DFT results

Within r²SCAN, Sc4IrAl3 (Pmmm) is found to have a lattice constant a of 3.479 Å, a unit-cell parameter b of 4.635 Å and a unit-cell edge length c of 9.143 Å.

Pd substituting for Cu in chalcopyrite CuAlSe2 (I-42d) (1 in 16) was studied in HSE, where its lattice constant a equals 5.664 Å, its unit-cell edge length c equals 10.99 Å, its mean dopant–neighbour distance over the 4 closest atoms equals 2.539 Å and its ΔV_atom/V_atom equals 0.452 %.

Within r²SCAN, sodium replacing germanium in Hf3Ge2 (P4/mbm, #127) (site fraction 1/12) is found to have a lattice constant a of 7.193 Å, a unit-cell edge length c of 3.669 Å, a mean dopant–neighbour distance over the 9 closest atoms of 2.882 Å and a ΔV_atom/V_atom of 1.250 %.

Lithium replacing niobium in niobium monosulfide (P3m1, #156) (site fraction 1/18) was studied in r²SCAN, where its lattice constant a equals 3.303 Å, its unit-cell edge length c equals 3.309 Å, its mean dopant–neighbour distance over the 6 closest atoms equals 2.514 Å and its ΔV_atom/V_atom equals 0.073 %.

Phosphorus replacing oxygen in Ba3SiO (Imma, #74) (site fraction 1/6) was studied in r²SCAN, where its lattice constant a equals 7.690 Å, its unit-cell parameter b equals 11.08 Å, its unit-cell edge length c equals 7.654 Å, its mean dopant–neighbour distance over the 6 closest atoms equals 2.995 Å and its ΔV_atom/V_atom equals 5.609 %.

Within r²SCAN, Co8NbTa2Ti (Pmm2, #25) is found to have a lattice constant a of 4.763 Å, a unit-cell parameter b of 4.769 Å and a unit-cell edge length c of 6.736 Å.

SnSi2 (Pm, #6) was studied in r²SCAN, where its lattice constant a equals 7.135 Å, its unit-cell parameter b equals 4.114 Å and its unit-cell edge length c equals 10.05 Å.

Ga4ZnCu3Ca2 (P-4m2, #115) was studied in r²SCAN, where its lattice constant a equals 4.170 Å and its unit-cell edge length c equals 10.18 Å.

Within GGA-PBEsol, manganese replacing platinum in platinum digermanide (Pnnm, #58) (site fraction 1/8) is found to have a lattice constant a of 5.805 Å, a unit-cell parameter b of 6.179 Å, a unit-cell edge length c of 2.884 Å, a mean dopant–neighbour distance over the 6 closest atoms of 2.455 Å and a ΔV_atom/V_atom of -1.194 %.

Within r²SCAN, zinc oxide (F-43m, #216) is found to have a lattice constant a of 4.563 Å. Experimentally, it has a = 4.47 Å (zinc-blende).

CuFeAs2O6 (R3, #146) was studied in GGA-PBEsol, where its lattice constant a equals 5.365 Å, its unit-cell edge length c equals 13.96 Å, its mass density equals 5.226 g/cm3, its average nearest-neighbor distance equals 1.877 Å and its average distance from As to its 3 nearest neighbors equals 1.878 Å.

Cu6AgCo (P4/mmm, #123) was studied in GGA-PBEsol, where its lattice constant a equals 3.640 Å and its unit-cell edge length c equals 7.190 Å.

Within r²SCAN, N substituting for S (next to 1 Hf and 2 V) in a sheet of Hf2VS4Te2 (1 in 12) is found to have a lattice constant a of 3.541 Å, a unit-cell parameter b of 19.25 Å, a thickness between the outermost atoms of 3.722 Å, a mean dopant–neighbour distance over the 3 closest atoms of 1.940 Å and a relative variation of the area per atom of -1.305 %.

Within r²SCAN, lead replacing silicon in Re4YSi2 (P42/mnm, #136) (site fraction 1/8) is found to have a lattice constant a of 7.413 Å, a unit-cell edge length c of 4.172 Å, a mean dopant–neighbour distance over the 6 closest atoms of 2.696 Å and a ΔV_atom/V_atom of 2.614 %.

Within r²SCAN, copper replacing magnesium in karrooite (magnesium dititanate) (site fraction 1/6) is found to have a lattice constant a of 3.730 Å, a unit-cell parameter b of 9.727 Å, a unit-cell edge length c of 10.02 Å, a mean dopant–neighbour distance over the 6 closest atoms of 2.110 Å and a ΔV_atom/V_atom of 0.074 %.

Al2GaV5 (I4/mmm, #139) was studied in r²SCAN, where its lattice constant a equals 3.676 Å, its unit-cell edge length c equals 16.32 Å, its mass density equals 5.698 g/cm3, its average nearest-neighbor distance equals 2.599 Å and its minimum interatomic distance equals 2.599 Å.

Tellurium replacing sulfur in CuKS (Pnma, #62) (site fraction 1/8) was studied in HSE, where its lattice constant a equals 10.97 Å, its unit-cell parameter b equals 5.414 Å, its unit-cell edge length c equals 6.339 Å, its mean dopant–neighbour distance over the 2 closest atoms equals 2.447 Å and its ΔV_atom/V_atom equals 3.525 %.

Within r²SCAN, germanium replacing selenium in rocksalt magnesium selenide (Fm-3m, #225) (site fraction 1/27) is found to have a lattice constant a of 5.480 Å, a mean dopant–neighbour distance over the 6 closest atoms of 2.778 Å and a ΔV_atom/V_atom of 0.413 %.

Ruthenium replacing magnesium in ilmenite-type magnesium metagermanate (R-3, #148) (site fraction 1/8) was studied in HSE, where its lattice constant a equals 4.936 Å, its unit-cell edge length c equals 13.84 Å, its mean dopant–neighbour distance over the 6 closest atoms equals 2.118 Å and its ΔV_atom/V_atom equals 0.628 %.

Within GGA-PBEsol, Al3IrFe2 (P4/mmm, #123) is found to have a lattice constant a of 2.902 Å, a unit-cell edge length c of 8.641 Å, a mass density of 8.785 g/cm3, an average nearest-neighbor distance of 2.490 Å and a minimum interatomic distance of 2.468 Å.

thallium arsenic selenide (R3m, #160) was studied in r²SCAN, where its lattice constant a equals 10.08 Å and its unit-cell edge length c equals 7.191 Å. In the lab, Tl3AsSe3 (R3m) shows a = 9.8, c = 7.08 Å.

Within r²SCAN, Sn2NiAuPd (P3m1, #156) is found to have a lattice constant a of 4.396 Å, a unit-cell edge length c of 5.499 Å, a mass density of 10.82 g/cm3, an average nearest-neighbor distance of 2.656 Å and a minimum interatomic distance of 2.613 Å.

RhTlFr2F6 (Fm-3m, #225) was studied in r²SCAN, where its lattice constant a equals 9.309 Å.

Ga6V6Hf (Immm, #71) was studied in r²SCAN, where its lattice constant a equals 5.100 Å, its unit-cell parameter b equals 8.782 Å and its unit-cell edge length c equals 8.868 Å.